slab model of the monoclinic Hf0.5Zr0.5O2 (001) surface (P21/c, free-standing, 2 cation layers), layered order with Hf and Zr each on every other plane, no surface passivation by PBEsol on r2SCAN+rVV10 geometries (remark: not checked against measurements) => energy of the uncleaved crystal above the bulk monoclinic phase (space group P21/c) 0.1 meV per cation
substrate-free ZrO2 film 5 cation layers thick, cut parallel to the (111) plane of the cubic Fm-3m crystal, symmetry-restricted, without adsorbates by r2SCAN on r2SCAN+rVV10 geometries (remark: not checked against measurements) => energy of the uncleaved crystal above the bulk monoclinic phase (space group P21/c) 167.6 meV per cation
unsupported 3-cation-layer HfO2 (111) slab cleaved from the centrosymmetric orthorhombic Pbcn phase, indices based on a 4.9 × 5.7 × 5.2 Å unit cell, bare surfaces by LDA on r2SCAN+rVV10 geometries (remark: not checked against measurements) => energy of the uncleaved crystal above the bulk monoclinic phase (space group P21/c) 184.9 meV per cation